Simulation summary

With DFT-HSE06, we obtain for monoclinic Ba2Cs2S6U (space group No. 12) a calculated direct band gap of 2.43 eV, a bandgap calculated with spin–orbit coupling (SOC) of 2.20 eV and a calculated direct gap E_g,dir with spin-orbit coupling included of 2.20 eV.
With DFT-r2SCAN, we obtain for monoclinic Co3Si5Y2 (space group No. 15) a G of 93.6 GPa, a Young's modulus of elasticity of 232 GPa, a Poisson's ratio (μ) of 0.24, a density of 5.62 g/cm^3, a bulk modulus of elasticity of 147 GPa and a Ranganathan–Ostoja-Starzewski anisotropy index of 0.14.
Calculations on kesterite Ag2Se4SiZn with DFT-r2SCAN yield an EFG V_zz (Zn) of -0.44 ×10²¹ V/m², an EFG asymmetry (Zn) of 0.00, a magnitude of the Zn quadrupole coupling constant of 1.31 MHz, a highest Zn NQR frequency of 0.392 MHz, an EFG V_zz (Si) of 0.053 ×10²¹ V/m² and an EFG asymmetry (Si) of 0.00.
With DFT-r2SCAN, we obtain for orthorhombic Ca3Si (space group No. 62) a distance between the nearest calcium and silicon atoms of 2.98 angstrom.
Calculations on rhombohedral Cu3Pd4 (space group No. 166) with DFT-r2SCAN yield an imaginary dielectric function ε_2 (interband only) at 0.5 eV of 123, an imaginary dielectric function ε_2 (interband only) at 0.75 eV of 52, an imaginary dielectric function ε_2 (interband only) at 1 eV of 37, an imaginary dielectric function ε_2 (interband only) at 1.25 eV of 30, an imaginary dielectric function ε_2 (interband only) at 1.5 eV of 23 and an imaginary dielectric function ε_2 (interband only) at 2 eV of 16.
Calculations on tetragonal CdIn4MnSe8 (space group No. 81) with r²SCAN+rVV10 yield an effective mass of holes in the a–b plane of 2.0 m0 and an effective mass of holes in the c direction of 2.1 m0.
Calculations on monoclinic La3PtSr (space group No. 11) with DFT-r2SCAN yield a bandgap calculated with spin–orbit coupling (SOC) of 0.00 eV.
Calculations on orthorhombic Al10Fe2Hf (space group No. 63) with DFT-r2SCAN yield a magnetization M of 0.00 Bohr magnetons per atom.
With DFT-r2SCAN, we obtain for A-site-ordered spinel Cr4CuInS8 a mean Bader charge on copper atoms of 0.59 e, a mean Bader charge on indium atoms of 1.37 e, a mean Bader charge on chromium atoms of 1.41 e and a mean Bader charge on sulfur atoms of -0.95 e.
With DFT-r2SCAN, we obtain for trigonal K3Nb2O9Pa (space group No. 164) a mean Bader charge on potassium atoms of 0.84 e, a mean Bader charge on protactinium atoms of 2.96 e, a mean Bader charge on niobium atoms of 2.89 e and a mean Bader charge on oxygen atoms of -1.25 e.
Calculations on monoclinic C3Nb2Sn3V4 (space group No. 15) with DFT-r2SCAN yield a mean Bader charge on niobium atoms of 1.34 e, a mean Bader charge on vanadium atoms of 1.21 e, a mean Bader charge on tin atoms of -0.64 e and a mean Bader charge on carbon atoms of -1.87 e.
With r²SCAN shifted to the HSE06 gap, we obtain for monoclinic NpO6Rb2Tl3 (space group No. 12) a refractive index extrapolated to infinite wavelength of 2.13, an electronic dielectric constant of 4.52, a n(589 nm) of 2.22, a long-wavelength Δn of 0.086, an optical anisotropy Δn (589 nm) of 0.093 and a direct-transition absorption onset at α = 1 × 10⁴ cm⁻¹ of 3.18 eV.
With DFT-r2SCAN, we obtain for orthorhombic AlCuLa2Se5 (space group No. 36) a C44 of 25.3 GPa, a C55 of 41.2 GPa and a C66 of 41.6 GPa.
With DFT-r2SCAN, we obtain for orthorhombic Au4Sc3Zn2 (space group No. 38) a Re(ε) at 633 nm of -5.5 and an imaginary dielectric function ε_2(633 nm) of 20.
Calculations on hexagonal CrNbSi (space group No. 189) with DFT-r2SCAN yield an EFG V_zz (Nb) of -3.39 ×10²¹ V/m², an EFG asymmetry (Nb) of 0.29, a magnitude of the Nb quadrupole coupling constant of 26.2 MHz, a highest Nb NQR frequency of 4.34 MHz, an EFG V_zz (Cr) of -1.74 ×10²¹ V/m² and an EFG asymmetry (Cr) of 0.24.
Calculations on tetragonal MoSnTi2 (space group No. 123) with DFT-r2SCAN yield an EFG V_zz (Ti) of -1.25 ×10²¹ V/m², an EFG asymmetry (Ti) of 0.00, a magnitude of the Ti quadrupole coupling constant of 7.48 MHz, a highest Ti NQR frequency of 1.60 MHz, an EFG V_zz (Mo) of 9.63 ×10²¹ V/m² and an EFG asymmetry (Mo) of 0.00.
With DFT-r2SCAN, we obtain for orthorhombic NiSn4Sr (space group No. 63) a Re(ε) at 633 nm of -14 and an imaginary dielectric function ε_2(633 nm) of 20.
Calculations on RbRhAs (space group P4/nmm) with r²SCAN+rVV10 yield a density of electronic states at ε_F of 0.55 per eV per atom.
With DFT-r2SCAN, we obtain for MgMo3S4 (space group P-1) an n-type DOS effective mass of 1.9 m0, an effective density of states in the conduction band at 300 K of 6.8e+19 per cm³, an energy difference between the first and second conduction bands of 0.25 eV, an effective hole mass of 1.8 m0, a hole DOS effective mass of 3.0 m0 and an effective DOS N_v (T = 300 K) of 1.3e+20 per cm³.
With r²SCAN+U shifted to the HSE06 gap, we obtain for monoclinic Ba7F34Fe6Mn (space group No. 12) a refractive index (589 nm, 30° from c) of 1.56, a 589 nm refractive index along an indicatrix axis inclined at 42° to a of 1.58 and a refractive index along the b axis at 589 nm of 1.58.
Calculations on monoclinic HfNa2S4Sn (space group No. 10) with r²SCAN shifted to the HSE06 gap yield a calculated excess of the optical onset over the energy gap of 1.32 eV, a direct-transition absorption onset at α = 10 × 10⁴ cm⁻¹ of 2.23 eV, an α at 589 nm (direct transitions only) of 3.3 per μm and an ideal solar cell efficiency for a 0.5 μm thick absorber with direct absorption only of 5.2 %.
With DFT-r2SCAN, we obtain for hexagonal Ag2Mg3Y3Zn (space group No. 189) a G of 24.5 GPa, a Young's modulus of elasticity of 64.7 GPa, a Poisson's ratio (μ) of 0.32, a density of 4.94 g/cm^3, a bulk modulus of elasticity of 60.6 GPa and a Ranganathan–Ostoja-Starzewski anisotropy index of 2.1.
Calculations on the 119Sn Mössbauer resonance in monoclinic Ag3GeSn2Te6 (space group No. 12) with r²SCAN+rVV10 yield a δ_IS (Sn, rel. to CaSnO3 or SnO2) of 2.63 mm/s, a nuclear quadrupole splitting of Sn of 0.05 mm/s, an EFG V_zz (Sn) of -0.63 ×10²¹ V/m² and an EFG asymmetry (Sn) of 0.43.
With r²SCAN+rVV10, we obtain for trigonal Br6CaMgSr (space group No. 163) a m_n* parallel to the (001) plane of 0.33 m0 and an electron effective mass along c of 0.37 m0.